DFT results

## InGaZnO4 (space group R3m) doped with 1.4×10²¹ cm⁻³ B on 11.1% of the Zn sites, Ga/Zn layer-ordered crystal, periodic neutral dopants on Cs sites, pristine r2SCAN cell, no SOC
r2SCAN results
remark: the same calculation in HSE06 missed its lab check; another form is close in energy, and other methods may prefer it
EF relative to the VB edge: 3.076 eV
shift of the absorption edge to higher energy: 1.340 eV
conduction-electron optical mass m_opt: 0.476 m0
plasma energy Ep without background dielectric screening: 1.99 eV

## MgZnO2 (Pmc21) with 6.25% of the Zn sites occupied by Nb (1.3×10²¹ cm⁻³), non-SOC calculation, ordered alloy host at its undoped r2SCAN lattice constants, periodic neutral impurity array
r2SCAN results
remark: the same calculation in HSE06 missed its lab check
EF relative to the VB edge: 3.733 eV
shift of the absorption edge to higher energy: 1.084 eV
conduction-electron optical mass m_opt: 0.523 m0
plasma energy Ep without background dielectric screening: 1.87 eV